reaction Mo(PhEt)2* → Mo(PhEt)* + PhEt* on Mo(110) precovered with 9.1 O per nm², 1.75 nm² cell, PhEt: ethylbenzene / harmonic transition-state theory on optB88-vdW//rev-vdW-DF2 (remark: the same calculation in rev-vdW-DF2 missed its lab check on clean surfaces' barriers; includes a transfer of charge that depends on the cell, and is probably overstated; the path may rise further; only an estimate, as no saddle converged; may be too fast, as any rise to the separated fragments isn't counted) / lg(k_fwd/s⁻¹) at 200 °C: 0.9 / lg(k_fwd/s⁻¹) at 300 °C: 2.9 / lg(k_fwd/s⁻¹) at 400 °C: 4.4
CHNH* → CH* + NH* on the Al/Cu-terminated η2-CuAl(001) surface, indexed with b < c < a / harmonic transition-state theory on r²SCAN+rVV10//rev-vdW-DF2 (remark: the same calculation in rev-vdW-DF2 missed its lab check on barriers) / lg(k_fwd/s⁻¹) at 200 °C: -4.0 / lg(k_fwd/s⁻¹) at 300 °C: -0.9 / lg(k_fwd/s⁻¹) at 400 °C: 1.2 / log10(k_rev/s⁻¹) at 300 °C, per site at unit coverages: -0.8
CH3OH* → CH3O* + H* on Ir(111) at a MeCp precoverage of 1.9 nm⁻², periodic surface cell of 1.61 square nanometres / harmonic transition-state theory on optB88-vdW//rev-vdW-DF2 (remark: the same calculation in rev-vdW-DF2 missed its lab check on clean surfaces' barriers) / lg(k_fwd/s⁻¹) at 200 °C: 5.8 / lg(k_fwd/s⁻¹) at 300 °C: 6.7 / lg(k_fwd/s⁻¹) at 400 °C: 7.4 / log10(k_rev/s⁻¹) at 300 °C, per site at unit coverages: 8.3
reaction Ru(cyclo[C(CH(CH3)2)CHCHC(CH2)CHCH])(chd)* → Ru(chd)* + cyclo[C(CH(CH3)2)CHCHC(CH2)CHCH]* on Ru(0001), chd: 1,3-cyclohexadiene / harmonic transition-state theory on rev-vdW-DF2 (remark: this method missed its lab check on barriers; an adsorbate's ring lies on the surface, and has nearly left its metal) / lg(k_fwd/s⁻¹) at 200 °C: 4.6 / lg(k_fwd/s⁻¹) at 300 °C: 6.0 / lg(k_fwd/s⁻¹) at 400 °C: 7.0
reaction cyclo[C(CH2CH3)CH2CH2CHCH]* → EtCpH* + H* on Al-terminated Ni2Al3(10-11), EtCpH: 1-ethylcyclopentadiene / harmonic transition-state theory on optB88-vdW//rev-vdW-DF2 (remark: the same calculation in rev-vdW-DF2 missed its lab check on barriers) / lg(k_fwd/s⁻¹) at 200 °C: 2.8 / lg(k_fwd/s⁻¹) at 300 °C: 4.6 / lg(k_fwd/s⁻¹) at 400 °C: 5.9 / log10(k_rev/s⁻¹) at 300 °C, per site at unit coverages: 3.5
reaction RuCl2(CO)3* + AlH2* → RuCl(CO)3* + AlH2Cl* on the Al/Ru-terminated RuAl(110) surface / harmonic transition-state theory on rev-vdW-DF2 (remark: this method missed its lab check on barriers) / lg(kf/s⁻¹) at 200 °C, site-normalised, unit coverages: 5.0 / lg(kf/s⁻¹) at 300 °C, site-normalised, unit coverages: 6.5 / lg(kf/s⁻¹) at 400 °C, site-normalised, unit coverages: 7.5 / log10(k_rev/s⁻¹) at 300 °C, per site at unit coverages: -6.9
the reaction Al(CH3CH(CH2)CH3)3* → Al(CH3CH(CH2)CH3)2* + CH3CH(CH2)CH3* on Al/Ni-terminated NiAl(110) precovered with 1.8 dmap per nm², 1.64 nm² cell, dmap: 1-dimethylamino-2-propoxide / harmonic transition-state theory on r²SCAN+rVV10//rev-vdW-DF2 (remark: the same calculation in rev-vdW-DF2 missed its lab check on clean surfaces' barriers; the layer rearranges into a higher form than its reference, and a lower one may exist; the search may have missed a lower arrangement of the layer; may be too fast, as any rise to the separated fragments isn't counted) / lg(k_fwd/s⁻¹) at 200 °C: 5.3 / lg(k_fwd/s⁻¹) at 300 °C: 6.1 / lg(k_fwd/s⁻¹) at 400 °C: 6.7
the reaction CH3C(CH2)N* → CH3CN* + CH2* on Si-terminated CoSi2(111) precovered with 16.1 Si per nm², 1.12 nm² cell / harmonic transition-state theory on RPBE//rev-vdW-DF2 / lg(k_fwd/s⁻¹) at 200 °C: -7.3 / lg(k_fwd/s⁻¹) at 300 °C: -3.7 / lg(k_fwd/s⁻¹) at 400 °C: -1.2 / log10(k_rev/s⁻¹) at 300 °C, per site at unit coverages: 7.9
the reaction CH3CH2I* → CH2CH2I* + H* on Rh(111) precovered with 6.0 Cl per nm², 1.01 nm² cell / harmonic transition-state theory on optB88-vdW//rev-vdW-DF2 (remark: the same calculation in rev-vdW-DF2 missed its lab check on clean surfaces' barriers) / lg(k_fwd/s⁻¹) at 200 °C: 0.1 / lg(k_fwd/s⁻¹) at 300 °C: 2.1 / lg(k_fwd/s⁻¹) at 400 °C: 3.6 / log10(k_rev/s⁻¹) at 300 °C, per site at unit coverages: 8.7
reaction Ni(EtCp)2* → Ni(cyclo[C(CHCH3)CHCHCHCH])(EtCp)* + H* on Ni/Si-terminated NiSi(111) precovered with 1.3 (EtCp) per nm², periodic surface cell of 1.54 square nanometres / harmonic transition-state theory on rev-vdW-DF2 (remark: this method missed its lab check on clean surfaces' barriers) / lg(k_fwd/s⁻¹) at 200 °C: 6.3 / lg(k_fwd/s⁻¹) at 300 °C: 7.6 / lg(k_fwd/s⁻¹) at 400 °C: 8.6 / log10(k_rev/s⁻¹) at 300 °C, per site at unit coverages: -1.6
the reaction AlH(CH3)2Cl* → AlH(CH3)Cl* + CH3* on Al/Cu-terminated θ-CuAl2(101) / harmonic transition-state theory on r²SCAN+rVV10//rev-vdW-DF2 (remark: the same calculation in rev-vdW-DF2 missed its lab check on barriers; a bond is so stretched that an adsorbate may be little more than its pieces; the barrier may be far too high, as the path may not begin at the reactant's lowest pose) / lg(k_fwd/s⁻¹) at 200 °C: 0.7 / lg(k_fwd/s⁻¹) at 300 °C: 2.7 / lg(k_fwd/s⁻¹) at 400 °C: 4.2